{"compound": "KF", "space_group": "Pm-3m", "method": "ωB97X", "calculated widest gap near the Fermi level [eV]": 14.00, "calculated gap between filled and empty levels [eV]": 14.00, "measured": "KF (rock salt, Fm-3m): band gap 10.8 eV (mostly low-temperature values)"}
{"compound": "VSnS2Se2", "space_group": "P-3m1", "system": "Ga substituting for V, 1 in 4", "method": "rVV10", "substitution energy [eV]": 1.23}
{"compound": "Zn8IrMg3", "space_group": "Cm", "system": "neutral C_{i}, relative to the pure elements, supercell of 36 atoms", "method": "PET-MAD-S 1.6 (machine-learned potential)", "defect formation energy [eV]": 2.81}
{"compound": "Cu3Ti", "space_group": "P63/mmc", "system": "(0001) surface, slab thickness = 8.3 Å", "method": "optB86b-vdW", "work function [eV]": 4.61}
{"compound": "Ga5In2As6Sb", "space_group": "Cm", "system": "neutral V_{As} (site 4 of 6), relative to the pure elements, supercell of 42 atoms", "method": "BEEF-vdW", "remark": "doubtful: it includes the strain energy of another functional's geometry", "defect formation energy [eV]": 2.12}
{"compound": "In2CuNi2", "system": "(11-20)-oriented slab, approximately 8 Å thick, indexed in the ordered unit cell, with Sn on the outermost In sites", "method": "PBEsol", "mean distance to the nearest neighbour [Å]": 2.486, "height between the outermost atoms [Å]": 6.861, "distance from a replaced site to the nearest atom of the rest of the film [Å]": 2.482}
{"compound": "Rb4Au2SbBi", "space_group": "Amm2", "system": "Cd_{Au}, 1 out of 8", "method": "RS-DDH", "remark": "doubtful: the k-mesh, or the interpolation on it, may be too coarse", "calculated widest gap near the Fermi level [eV]": 0.901}
{"compound": "SnTiSe4", "space_group": "C2/m", "system": "2D sheet, 2 layers thick", "method": "TM", "density of states within about 0.2 eV of the Fermi level [states/eV per atom]": 0.229}
{"compound": "CoIr4Ru4", "space_group": "I4/mmm", "system": "neutral V_{Ru}, 27-site supercell", "method": "PBEsol", "density of states within about 0.4 eV of the Fermi level [states/eV per atom]": 1.078, "spin polarisation near the Fermi level [%]": -1.83, "net spin moment of the cell [μB]": 1.008, "largest spin moment on one atom [μB]": 0.764}
{"compound": "Pt9Ti2Ge", "space_group": "P4/mmm", "system": "Ni_{Pt} (site 1 of 4), 1 out of 18", "method": "PBEsol", "density of states within about 0.4 eV of the Fermi level [states/eV per atom]": 0.581}
{"compound": "Ni3Pd", "space_group": "R-3m", "system": "(10-10) surface, slab thickness = 5.2 Å", "method": "EAM (force field)", "surface energy [J/m2]": 1.79}
{"compound": "FeZrF6", "space_group": "Fm-3m", "system": "neutral Fe vacancy, 32-atom cell", "method": "r2SCAN", "remark": "doubtful: the run may have ended in a false, metastable or unconverged electronic or spin state", "density of states within about 0.4 eV of the Fermi level [states/eV per atom]": 0.278}
{"compound": "Cr2GaC MAX phase", "space_group": "P63/mmc", "system": "Hg substituting for Ga, 1 in 8", "method": "HSE06", "remark": "doubtful: the cell isn't fully relaxed", "density of states within about 0.4 eV of the Fermi level [states/eV per atom]": 0.284, "spin polarisation near the Fermi level [%]": 5.18, "net spin moment of the cell [μB]": 44.45, "largest spin moment on one atom [μB]": 2.767}
{"compound": "Cu6Pd6Y", "space_group": "C2/m", "method": "HSE06", "density of states within about 0.4 eV of the Fermi level [states/eV per atom]": 0.236}
{"compound": "NiCr2Te4", "space_group": "I41/amd", "system": "Mn substituting for Cr, 1 in 8", "method": "PBEsol+DMFT", "largest lasting moment of a d shell in the paramagnet [μB]": 3.220, "largest instantaneous moment of a d shell [μB]": 3.462}
{"compound": "HfNi2Si2", "space_group": "I4/mmm", "system": "Ga substituting for Ni, 1 in 10", "method": "PBEsol", "substitution energy [eV]": 1.54}
{"compound": "PtPdCaGe2", "space_group": "P4/nmm", "system": "(1 0 0) surface, slab thickness = 4.3 Å", "method": "LDA", "work function [eV]": 3.86}
{"compound": "Y2CSe", "space_group": "P63/mmc", "system": "As_{C}, 1 out of 8", "method": "TM", "remark": "doubtful: it includes the strain energy of another functional's geometry", "substitution energy [eV]": -1.66}
{"compound": "B20 RuGe", "space_group": "P213", "system": "Se substituting for Ru, 1 in 16", "method": "r²SCAN+D3(BJ)", "net spin moment of the cell [μB]": 2, "largest spin moment on one atom [μB]": 0.275}
{"compound": "ZrPd2In", "space_group": "Fm-3m", "system": "(110) surface, 9.2 Å film", "method": "HSE06", "calculated band gap [eV]": 0.00, "measured": "bulk ZrPd2In (Heusler, Fm-3m): band gap 0 eV (a metal, no gap)"}
{"compound": "TiRb2Cl4Br2", "space_group": "I4/mmm", "method": "LDA", "remark": "doubtful", "hole mass (harmonic mean over directions) [m_e]": 1.464}
{"compound": "Cu3Pt5", "space_group": "R-3m", "system": "Pd_{Pt} (site 2 of 3), Pd doping level: 5%", "method": "LDA (VWN)", "density of states within about 0.4 eV of the Fermi level [states/eV per atom]": 0.760}
{"compound": "InPt5Ge", "space_group": "P4/mmm", "system": "Ag_{Pt} (12-fold site), 1 out of 20", "method": "r²SCAN+SOC", "density of states within about 0.4 eV of the Fermi level [states/eV per atom]": 0.363}
{"compound": "TlAgGeF6", "space_group": "F-43m", "system": "vanadium on the germanium site, 1 out of 4", "method": "PBEsol", "net spin moment of the cell [μB]": 1, "largest spin moment on one atom [μB]": 0.782}
{"compound": "AgAlGeS4", "space_group": "I-4", "system": "neutral Al vacancy, 35-atom cell", "method": "r2SCAN", "mean outward shift of the defect site's first shell of neighbours [Å]": -0.159, "largest shift of a host atom [Å]": 0.209}
{"compound": "Pt3MnO8", "space_group": "R-3m", "method": "LDA", "remark": "not the ground state", "elastic constant C44 [GPa]": 12.76, "largest spin moment on one atom [μB]": 2.534, "Poisson's ratio (Hill average)": 0.255}
{"compound": "AlIn4P2Sb3", "space_group": "Imm2", "system": "(0 1 0) surface, slab thickness = 4.4 Å", "method": "HSE06", "surface energy [J/m2]": 0.42}
{"compound": "AlMn2Mo", "space_group": "Fm-3m", "system": "neutral Mo_{Mn}, relative to the pure elements, supercell of 32 atoms", "method": "PBEsol", "defect formation energy [eV]": 1.06}
{"compound": "NiRh2Mg", "space_group": "I-4m2", "method": "r2SCAN", "density of states within about 0.2 eV of the Fermi level [states/eV per atom]": 1.007, "mean Fermi velocity [10⁵ m/s]": 2.156}
{"compound": "Al2GaIn3N6", "space_group": "C2", "system": "(1 0 0) surface, slab thickness = 5.0 Å", "method": "r²SCAN+D3(BJ)", "ionization energy [eV]": 5.18}
{"compound": "CaAuZn3", "system": "(100) film, about 8 Å thick, with Pt for the outermost Au", "method": "optB88-vdW", "calculated band gap [eV]": 0.00}
{"compound": "Au2Sb", "space_group": "P63/mmc", "system": "(11-20) surface, 4.2 Å film", "method": "rev-vdW-DF2", "remark": "doubtful: it includes the strain energy of another functional's geometry", "surface energy [J/m2]": 0.69}